First-principles data

TaN(111)/Cu(111) contact (Ta-terminated rock-salt TaN, fcc Cu), sequence from the lowest layer up, 9:13 near-coincidence of surface cells, strains within 1.2%, 14° rotation between one crystal's close-packed rows and the next's; PBEsol + spin-orbit coupling + Landauer transport (remark: the same calculation in r2SCAN missed its lab check on sharp joins of pure metals; an idealized interface); specific resistance: 1.41 fΩ m²; mean electron reflection probability (incident from the lower TaN): 71.2 %; mean electron reflection probability (incident from the upper Cu): 58.6 %; Landauer conductance per area: 0.4599 ×10¹⁵ S/m²
asymmetric 35.4° grain boundary (1 -4 1)/(-11 -4 5) (Σ27) in CsCl-type RhAl; r2SCAN + Landauer transport (remark: this method missed its lab check on pure metals' clean boundaries); specific resistance: 3.39 fΩ m²; mean electron reflection probability (incident from the (1 -4 1) grain): 60.7 %; mean electron reflection probability (incident from the (-11 -4 5) grain): 58.9 %; Landauer conductance per area: 0.1765 ×10¹⁵ S/m²
the C40 NbSi2(0001) / 4 atomic planes of hcp Ru(0001) / C40 NbSi2(0001) junction, listed from the bottom up, matched at 1:3:1 surface cells, strained by up to 1.6%, close-packed rows parallel; LAK + Landauer transport (remark: the same calculation in r2SCAN missed its lab check on sharp joins of pure metals; an idealized interface); specific resistance: 6.26 fΩ m²; mean electron reflection probability: 67.9 %; Landauer conductance per area: 0.1084 ×10¹⁵ S/m²
(201)[010] symmetric tilt grain boundary in θ-CuAl2; LAK + Landauer transport (remark: the same calculation in r2SCAN missed its lab check on pure metals' clean boundaries; may include another fault beside the boundary); specific resistance: 0.904 fΩ m²; mean electron reflection probability: 45.7 %; Landauer conductance per area: 0.5055 ×10¹⁵ S/m²
fcc Ag Σ5(310)[001] symmetric tilt grain boundary; r2SCAN + Landauer transport (remark: this method missed its lab check); specific resistance: 0.148 fΩ m²; mean electron reflection probability: 11.5 %; Landauer conductance per area: 0.7782 ×10¹⁵ S/m²
Σ3 (44-5)/(-2-27)[1-10] asymmetric tilt interface of CsCl-structured IrAl; PBEsol + spin-orbit coupling + Landauer transport (remark: the same calculation in r2SCAN missed its lab check on pure metals' clean boundaries; may not be converged); specific resistance: 10.2 fΩ m²; mean electron reflection probability (incident from the (44-5) grain): 75.6 %; mean electron reflection probability (incident from the (-2-27) grain): 76.1 %; Landauer conductance per area: 0.07467 ×10¹⁵ S/m²
Σ41 (443)[1-10] symmetric tilt grain boundary in fcc Ir; r2SCAN + Landauer transport (remark: this method missed its lab check; a lower structure may exist); specific resistance: 0.510 fΩ m²; mean electron reflection probability: 49.3 %; Landauer conductance per area: 0.9671 ×10¹⁵ S/m²
asymmetric 81° grain boundary (5 -2 2)/(-9 5 -6) in L10 TiAl; PBEsol + Landauer transport (remark: the same calculation in r2SCAN missed its lab check on pure metals' clean boundaries; without spin, though a magnetic state lies lower); specific resistance: 1.48 fΩ m²; mean electron reflection probability (incident from the (5 -2 2) grain): 56.8 %; mean electron reflection probability (incident from the (-9 5 -6) grain): 56.5 %; Landauer conductance per area: 0.3819 ×10¹⁵ S/m²
the C40 NbSi2(0001) / 7 atomic planes of N-terminated rock-salt TiN(111) / C40 NbSi2(0001) junction, listed from the bottom up, matched at 3:7:3 surface cells, strained by up to 3.3%, each crystal's close-packed rows turned from the last one's by 17° then 17°; LAK + Landauer transport (remark: the same calculation in r2SCAN missed its lab check on sharp joins of pure metals; an idealized interface); specific resistance: 5.62 fΩ m²; mean electron reflection probability: 66.0 %; Landauer conductance per area: 0.1175 ×10¹⁵ S/m²
Σ33 (441)[1-10] symmetric tilt grain boundary in bcc Ta; LAK + Landauer transport (remark: the same calculation in r2SCAN missed its lab check; may depend on the cell's size); specific resistance: 0.847 fΩ m²; mean electron reflection probability: 57.9 %; Landauer conductance per area: 0.6843 ×10¹⁵ S/m²
asymmetric (0 0 -1)/(0 2 -3) interface between FeB-type TiSi grains misoriented by 42°; LAK + Landauer transport (remark: the same calculation in r2SCAN missed its lab check on pure metals' clean boundaries; sensitive to the cell, as the crystal has few channels); specific resistance: 8.59 fΩ m²; mean electron reflection probability (incident from the (0 0 -1) grain): 65.6 %; mean electron reflection probability (incident from the (0 2 -3) grain): 67.3 %; Landauer conductance per area: 0.07735 ×10¹⁵ S/m²
Cu(001) / Ir(001) heterojunction, both fcc, sequence from the lowest layer up, 10:9 near-coincidence of surface cells, strains within 1%, 18° rotation between one crystal's close-packed rows and the next's; r2SCAN + Landauer transport (remark: this method missed its lab check; an idealized interface); specific resistance: 0.837 fΩ m²; mean electron reflection probability (incident from the lower Cu): 40.6 %; mean electron reflection probability (incident from the upper Ir): 68.6 %; Landauer conductance per area: 0.6522 ×10¹⁵ S/m²
22° (-1 0 -5)/(1 0 2) asymmetric grain boundary in C54-TiSi2, with c the longest axis and a the shortest; r2SCAN + Landauer transport (remark: this method missed its lab check on pure metals' clean boundaries); specific resistance: 1.86 fΩ m²; mean electron reflection probability (incident from the (-1 0 -5) grain): 50.5 %; mean electron reflection probability (incident from the (1 0 2) grain): 53.7 %; Landauer conductance per area: 0.2803 ×10¹⁵ S/m²
the rock-salt TiN(001) / fcc Rh(111) junction, listed from the bottom up, matched at 11:16 surface cells, strained by up to 1.2%, each crystal's close-packed rows turned from the last one's by 4°; r2SCAN + Landauer transport (remark: this method missed its lab check on sharp joins of pure metals; an idealized interface; it has moments that may be an artifact); specific resistance: 1.68 fΩ m²; mean electron reflection probability (incident from the lower TiN): 62.2 %; mean electron reflection probability (incident from the upper Rh): 80.9 %; Landauer conductance per area: 0.4258 ×10¹⁵ S/m²
the asymmetric 21.8° grain boundary (1 -5 3)/(1 -17 5) (Σ21) in fcc Cu; LAK + Landauer transport (remark: the same calculation in r2SCAN missed its lab check); specific resistance: 0.140 fΩ m²; mean electron reflection probability (incident from the (1 -5 3) grain): 14.5 %; mean electron reflection probability (incident from the (1 -17 5) grain): 13.1 %; Landauer conductance per area: 0.9875 ×10¹⁵ S/m²
Pd3Si-terminated Fe2P-type Pd2Si(0001) / 4 atomic planes of hcp Ru(0001) / Pd3Si-terminated Fe2P-type Pd2Si(0001) junction, lowest layer named first, shared in-plane supercell holding 3:19:3 surface cells, peak strain 3.3%, angle between close-packed rows across the lower interface 3°, across the upper 3°, metal on both sides oriented alike; PBEsol + Landauer transport (remark: the same calculation in r2SCAN missed its lab check on sharp joins of pure metals; an idealized interface; may not be converged; a lower structure may exist); specific resistance: 3.80 fΩ m²; mean electron reflection probability: 65.2 %; Landauer conductance per area: 0.1716 ×10¹⁵ S/m²
D023 Al3Zr(114) / 4 atomic planes of hcp Ru(0001) / D023 Al3Zr(114) junction, bottom → top, 2:18:2 in-plane cells, strain ε_max = 3%, 0° between close-packed rows, aligned leads; PBEsol + Landauer transport (remark: the same calculation in r2SCAN missed its lab check on sharp joins of pure metals; an idealized interface; a lower structure may exist); specific resistance: 3.10 fΩ m²; mean electron reflection probability: 55.4 %; Landauer conductance per area: 0.1787 ×10¹⁵ S/m²
C11b MoSi2(110)/C11b MoSi2(110) contact with 11 atomic layers of N-terminated B1 TiN(111) inserted at the interface, layers given from bottom to top, coincidence supercell of 3:7:3 surface cells, strain ≤ 0.8%, close-packed directions rotated by 19° then 19° from one crystal to the next; PBEsol + Landauer transport (remark: the same calculation in r2SCAN missed its lab check on sharp joins of pure metals; an idealized interface; sensitive to the cell, as the crystal has few channels); specific resistance: 13.9 fΩ m²; mean electron reflection probability: 62.3 %; Landauer conductance per area: 0.04478 ×10¹⁵ S/m²
Rh(111) / Ir(111) heterojunction, both fcc, mean of 3 small samples, listed from the bottom up, strained by up to 0.6%, close-packed rows parallel, with about 50% of the atoms exchanged at random between the two interfacial planes; r2SCAN + Landauer transport (remark: this method missed its lab check on sharp joins of pure metals; the mixing is imposed, and needn't be stable; it has moments that may be an artifact); specific resistance: 0.0782 fΩ m²
the Σ11 (441)/(-2-25)[1-10] asymmetric tilt grain boundary in fcc Au; PBEsol + spin-orbit coupling + Landauer transport (remark: the same calculation in r2SCAN missed its lab check; a lower structure may exist; may depend on the cell's size); specific resistance: 0.227 fΩ m²; mean electron reflection probability (incident from the (441) grain): 17.4 %; mean electron reflection probability (incident from the (-2-25) grain): 15.9 %; Landauer conductance per area: 0.7348 ×10¹⁵ S/m²
the Σ11 (77-1)/(-5-57)[1-10] asymmetric tilt grain boundary in rock-salt TiN; LAK + Landauer transport (remark: the same calculation in r2SCAN missed its lab check on pure metals' clean boundaries); specific resistance: 1.22 fΩ m²; mean electron reflection probability (incident from the (77-1) grain): 60.5 %; mean electron reflection probability (incident from the (-5-57) grain): 61.9 %; Landauer conductance per area: 0.5006 ×10¹⁵ S/m²
the Σ31 (651)[-111] symmetric tilt grain boundary in CsCl-type NiAl; LAK + Landauer transport (remark: the same calculation in r2SCAN missed its lab check on pure metals' clean boundaries; a lower structure may exist; may depend on the cell's size); specific resistance: 0.559 fΩ m²; mean electron reflection probability: 36.7 %; Landauer conductance per area: 0.6560 ×10¹⁵ S/m²
C54 TiSi2(001) / 4 atomic planes of bcc Ta(110) / C54 TiSi2(001) junction, stack read upward, surface cells matched 4:10:4, imposed strain up to 1.2%, close-packed-row misorientation 4° at the first interface and 4° at the second, lattice constants increasing from a to c; LAK + Landauer transport (remark: the same calculation in r2SCAN missed its lab check on sharp joins of pure metals; an idealized interface); specific resistance: 2.75 fΩ m²; mean electron reflection probability: 59.8 %; Landauer conductance per area: 0.2172 ×10¹⁵ S/m²
Σ33 (714)[11-2] symmetric tilt grain boundary in fcc Rh; r2SCAN + Landauer transport (remark: this method missed its lab check; the boundary changed form in its last relaxation); specific resistance: 0.353 fΩ m²; mean electron reflection probability: 45.3 %; Landauer conductance per area: 1.285 ×10¹⁵ S/m²